Calculated properties

crystal & space group & case & theory & remark & defect formation energy [eV] \\
\hline
CSi3 & R3m, No. 160 & neutral Si vacancy defect (VSi) (next to 4 Si), 28-atom cell, Si-rich & optB86b-vdW & doubtful: it includes the strain energy of another functional's geometry & -1.76 \\
fcc gold & - & neutral O at an interstitial site (O_i), 27-atom cell, from the pure elements & DFT-PBEsol & doubtful: it includes the strain energy of another functional's geometry & 1.15 \\
Zr2CN & R-3m, No. 166 & neutral O at an interstitial site (O_i), 28-atom cell, from the pure elements & DFT-PBE & doubtful: it includes the strain energy of another functional's geometry & 0.22 \\
In3GaSe3S & P3m1 & neutral Ga interstitial, 32-atom cell, from the pure elements & MACE-MPA-0+D3(BJ) (machine-learned potential) & - & 0.35 \\